Measurements on CdTe (sphalerite, F-43m) find a band gap of 1.5 eV (at Γ). CdTe (Pnma) was studied in HSE, where its calculated energy gap equals 1.20 eV.
La5Ga3 (P4/ncc) was studied in r²SCAN, where its occupation n_5d per La atom equals 2.1, its band center ε_5d − E_F of occupied La states equals -1.32 eV, its occupation n_4f per La atom equals 0.1, its band center ε_4f − E_F of occupied La states equals -0.81 eV, its occupation n_4s per Ga atom equals 1.2 and its band center ε_4s − E_F of occupied Ga states equals -5.77 eV.
Zr3RuAl3Si2 (P-62m) was studied in r²SCAN, where its reflectance trough wavelength equals 560 nm and its reflectance at the dip minimum equals 48 %.
Within r²SCAN, Sr3Pt2P4 (C2/m) is found to have a reflectance trough wavelength of 680 nm and a reflectance at the dip minimum of 32 %.